Calculated properties

Compound	Case	Theory	Remark	Result
non-crystalline TiO2	reaction Ti-O + HCl → Ti-Cl + H-O of one molecule with one Ti-O bond, one representative bond, d(Ti–O) = 2.02 Å, forming ∠Ti–O–Ti = 101° and 138°, attacked Ti bound to 6 O, leaving O to 3 Ti	r²SCAN+rVV10	this method missed its lab check on reaction energies; a learned potential made the glass; other bonds change too; the search is unsure in glasses with a metal; the molecule splits at another bond first; the attacked bond doesn't fully break	reaction energy (from the free gas and the empty glass, negative if favourable) 1.05 eV
rock-salt MgO	Cr_i diffusion, path: the lowest for long-range travel, charge +1	PBEsol	the supercell may bias an open shell's anisotropy; not checked against measurements	slope of the migration barrier with tensile biaxial strain in the (001) plane (minimum over orientations) -276 meV/%; slope of the migration barrier with tensile biaxial strain in the (001) plane (maximum over orientations) 125 meV/%; slope of the migration barrier with tensile strain under uniaxial stress along [110] (minimum over orientations) -166 meV/%; slope of the migration barrier with tensile strain under uniaxial stress along [110] (maximum over orientations) 59 meV/%
Ge(110):H (1 H per top Ge)	etch step (*Ge)(*GeH)2Ge• + XeF2(g) → (*Ge)(*GeH)2GeF + XeF(g) (the dangling bond taking F from XeF2), lateral cell size: 1.36 nm²	RPBE//r²SCAN+rVV10	not checked against measurements	adsorption energy before reaction (negative if bound) 0.15 eV
amorphous InGaZnO_x (In/Ga/Zn molar ratio 1/3/6)	O atom (bonded to 1 In and 3 Zn; 3.58 Å from the defect) at an O vacancy holding one H (charge +1; as H on metal; the missing O was bonded to 1 Ga and 3 Zn; nearest metals Ga at 1.7 Å, Zn at 2.0 Å, Zn at 2.1 Å, Zn at 2.6 Å and Zn at 3.4 Å)	r2SCAN	not checked against measurements; a learned potential made the glass; without the cell's charged background, about 0.2 eV higher per unit of positive charge; with the core hole its sign may differ	initial-state O 1s binding-energy shift (relative to its element's mean in the defect-free film) -0.11 eV; initial-state O 1s binding-energy shift (relative to the same atom without the defect) 0.15 eV